First-principles data

According to DFT-r2SCAN, MoGeO4 (P-421m, No. 113) has a lattice parameter a of 4.524 angstrom, a unit cell dimension c of 6.105 angstrom, a theoretical density of 6.181 g/cm^3 and an average nearest-neighbor distance ⟨d_NN⟩ of 1.920 angstrom. According to DFT-PBEsol, Ta3FeCo7Sn (R3m, No. 160) has a V/N of 12.4 Å³ per atom. According to mBJ, orthorhombic zinc silicon nitride (strained +1.5% in shear between [001] and [100]) has an average electron effective mass of 0.37 mₑ. At the SOGGA11 level, Ba2UMnO6 (Fm-3m, No. 225) shows a V/N of 15.7 Å³ per atom. According to SG4, AgCu2BiSe4 (I-42m, No. 121) has an electronic DOS in a window of about ±0.2 eV centered on the Fermi energy of 0.591 states/eV per atom. According to PBEsol+DMFT, Cr3PtAu4 (P2/m, No. 10) (+1.2% axial strain in the [100] direction) has a largest local d moment surviving at long times in the paramagnet of 4.334 μB and a max. instantaneous d moment of 4.419 μB. According to DFT-r2SCAN, Ca3MgZn2N2Sb2 (Pm, No. 6) has a median ħω of optical transitions of 3.762 eV. According to DFT-r2SCAN, AgCuNiSn (Pmmm, No. 47) (lattice parameters set to AgCuPdSn values) has an electronic DOS in a window of about ±0.2 eV centered on the Fermi energy of 0.476 states/eV per atom, a Fermi-surface average of v_F of 6.786 10⁵ m/s and a largest atomic spin magnetic moment of 0.000 μB. At the r2SCAN+rVV10 level, ZrTi2PtSi4 (Pm, No. 6) (remark: doubtful: it includes the strain energy of another functional's geometry) shows a formation energy of -0.64 eV atom⁻¹. According to HSE06+D3, C10H12P2O4 (P-1) (at 0.5 GPa) has a V/N of 10.3 Å³ per atom. At the PBEsol+D3(BJ)+SOC level, Kr (krypton) (Fm-3m, No. 225) (under biaxial strain of +1% in the (111) plane) (remark: doubtful) shows a directionally averaged hole effective mass (harmonic mean) of 2.641 mₑ. At the BEEF-vdW level, LiNbPt2 (P4/mmm, No. 123) shows an electronic DOS in a window of about ±0.2 eV centered on the Fermi energy of 0.642 states/eV per atom.